- α-quartz SiO2 in P3221, S on O's site next to a vacancy of Si, in its lowest form at each charge: DFT-r2SCAN (remark: depends on the cell's size; not checked against measurements) lowest eigenvalue of the elastic dipole tensor in charge state 0 (positive for lattice expansion) -18.6 eV, middle principal value of the elastic dipole tensor Pij at q = 0 (positive = expands the crystal) 2.3 eV, maximum eigenvalue of the elastic dipole tensor Pij for q = 0 (positive = expansive) 5.9 eV
- hexagonal germanium(IV) oxide, (F_O–V_O) defect complex, lowest-energy configuration for each charge state: DD-r²SCAN (remark: not checked against measurements) minimum eigenvalue of the elastic dipole tensor P(q = +1), electron chemical potential at the VBM (positive for a defect that expands the host) -5.0 eV, middle eigenvalue of the elastic dipole tensor, charge state +1, EF at the valence band maximum (positive for lattice expansion) -4.3 eV, largest elastic dipole eigenvalue at charge +1, Fermi energy at the valence-band maximum (positive if the lattice expands) 1.3 eV
- monoclinic gallium sesquioxide, (Hf_Ga–Mg_Ga) defect complex, lowest-energy configuration for each charge state: DD-r²SCAN (remark: the supercell may bias an open shell's anisotropy; not checked against measurements) minimum eigenvalue of the elastic dipole tensor P(q = +1), electron chemical potential at the VBM (positive for a defect that expands the host) 12.6 eV, middle eigenvalue of the elastic dipole tensor, charge state +1, EF at the valence band maximum (positive for lattice expansion) 15.1 eV, largest elastic dipole eigenvalue at charge +1, Fermi energy at the valence-band maximum (positive if the lattice expands) 17.2 eV
- 4H-SiC in P63mc, Si on C's site next to interstitial F, in its lowest form at each charge: DFT-r2SCAN (remark: not checked against measurements) minimum eigenvalue of the elastic dipole tensor P(q = +3), electron chemical potential at the VBM (positive for a defect that expands the host) -0.1 eV, middle eigenvalue of the elastic dipole tensor, charge state +3, EF at the valence band maximum (positive for lattice expansion) 34.8 eV, largest elastic dipole eigenvalue at charge +3, Fermi energy at the valence-band maximum (positive if the lattice expands) 41.9 eV
- θ-aluminum(III) oxide, Sb_i, lowest-energy state along the hop path: DFT-HSE06 (remark: not checked against measurements) minimum eigenvalue of the elastic dipole tensor P(q = -1), electron chemical potential at the VBM (positive for a defect that expands the host) 20.5 eV, middle eigenvalue of the elastic dipole tensor, charge state -1, EF at the valence band maximum (positive for lattice expansion) 31.1 eV, largest elastic dipole eigenvalue at charge -1, Fermi energy at the valence-band maximum (positive if the lattice expands) 66.5 eV
- monoclinic hafnium(IV) oxide in P21/c, W_i, lowest-energy configuration for each charge state: DD-r²SCAN (remark: not checked against measurements) minimum eigenvalue of the elastic dipole tensor P(q = +2), electron chemical potential at the VBM (positive for a defect that expands the host) 8.7 eV, middle eigenvalue of the elastic dipole tensor, charge state +2, EF at the valence band maximum (positive for lattice expansion) 20.5 eV, largest elastic dipole eigenvalue at charge +2, Fermi energy at the valence-band maximum (positive if the lattice expands) 23.8 eV
- elemental silicon, (Al_Si–Au_Si) defect complex, lowest-energy configuration for each charge state: DFT-r2SCAN (remark: the spin is unsure) lowest eigenvalue of the elastic dipole tensor in charge state 0 (positive for lattice expansion) -2.3 eV, middle principal value of the elastic dipole tensor Pij at q = 0 (positive = expands the crystal) 7.9 eV, maximum eigenvalue of the elastic dipole tensor Pij for q = 0 (positive = expansive) 7.9 eV
- m-zirconium(IV) oxide, (N_O–Si_Zr) defect complex, lowest-energy configuration for each charge state: DD-r²SCAN (remark: not checked against measurements) minimum eigenvalue of the elastic dipole tensor P(q = +3), electron chemical potential at the VBM (positive for a defect that expands the host) -9.2 eV, middle eigenvalue of the elastic dipole tensor, charge state +3, EF at the valence band maximum (positive for lattice expansion) -1.6 eV, largest elastic dipole eigenvalue at charge +3, Fermi energy at the valence-band maximum (positive if the lattice expands) 0.1 eV
- tetragonal hafnium(IV) silicate in I41/amd, Be_i, lowest-energy state along the hop path: DFT-HSE06 (remark: not checked against measurements) minimum eigenvalue of the elastic dipole tensor P(q = +2), electron chemical potential at the VBM (positive for a defect that expands the host) 3.3 eV, middle eigenvalue of the elastic dipole tensor, charge state +2, EF at the valence band maximum (positive for lattice expansion) 6.3 eV, largest elastic dipole eigenvalue at charge +2, Fermi energy at the valence-band maximum (positive if the lattice expands) 6.9 eV
- Si2N2O in Cmc21, F on O's site next to P on Si's site, in its lowest form at each charge: DFT-HSE06 (remark: not checked against measurements) minimum eigenvalue of the elastic dipole tensor P(q = -2), electron chemical potential at the VBM (positive for a defect that expands the host) 12.6 eV, middle eigenvalue of the elastic dipole tensor, charge state -2, EF at the valence band maximum (positive for lattice expansion) 17.0 eV, largest elastic dipole eigenvalue at charge -2, Fermi energy at the valence-band maximum (positive if the lattice expands) 21.2 eV
- gallium mononitride, (B_Ga–Fe_Ga) defect complex, lowest-energy configuration for each charge state: DFT-r2SCAN (remark: not checked against measurements) lowest eigenvalue of the elastic dipole tensor in charge state 0 (positive for lattice expansion) -15.8 eV, middle principal value of the elastic dipole tensor Pij at q = 0 (positive = expands the crystal) -15.6 eV, maximum eigenvalue of the elastic dipole tensor Pij for q = 0 (positive = expansive) -14.1 eV
- bixbyite diindium trioxide, (Mo_In–O_i) defect complex, lowest-energy configuration for each charge state: DFT-r2SCAN (remark: not checked against measurements) minimum eigenvalue of the elastic dipole tensor P(q = +3), electron chemical potential at the VBM (positive for a defect that expands the host) 4.3 eV, middle eigenvalue of the elastic dipole tensor, charge state +3, EF at the valence band maximum (positive for lattice expansion) 7.3 eV, largest elastic dipole eigenvalue at charge +3, Fermi energy at the valence-band maximum (positive if the lattice expands) 11.0 eV
- hexagonal La2O3 in P-3m1, Sc on La's site next to a vacancy of La, in the lowest form on its migration path: DFT-PBEsol (remark: a rival form or path lies close; not checked against measurements) minimum eigenvalue of the elastic dipole tensor P(q = -3), electron chemical potential at the VBM (positive for a defect that expands the host) -3.1 eV, middle eigenvalue of the elastic dipole tensor, charge state -3, EF at the valence band maximum (positive for lattice expansion) -0.1 eV, largest elastic dipole eigenvalue at charge -3, Fermi energy at the valence-band maximum (positive if the lattice expands) 2.7 eV
- metallic silver, (Mg_Ag–V_Ag) defect complex, lowest-energy state along the hop path: RPBE (remark: the same calculation in PBEsol missed its lab check) lowest principal elastic dipole moment (positive sign: defect expands the lattice) -2.3 eV, intermediate eigenvalue of the elastic dipole tensor (positive for lattice expansion) -2.1 eV, largest eigenvalue of the defect force-dipole tensor (positive when the defect expands the lattice) -2.1 eV